First-principles data

DFT (PBEsol) gives trigonal palladium boride (PdB) (P3̄m1) a density of states within about 0.2 eV of the Fermi level of 0.105 states/eV per atom, a shear modulus (Hill average) of 73.93 GPa, a Young's modulus (Hill average) of 197.5 GPa, an elastic constant C11 of 282.9 GPa, an elastic constant C12 of 147.3 GPa and an elastic constant C13 of 142.7 GPa. MACE-MPA-0 (machine-learned potential) gives rhombohedral Hf₂CSe (R3m) a shear modulus (Hill average) of 98.73 GPa, a Young's modulus (Hill average) of 248.1 GPa, an elastic constant C11 of 312.8 GPa, an elastic constant C12 of 108.7 GPa, an elastic constant C13 of 102.1 GPa and an elastic constant C33 of 277.5 GPa.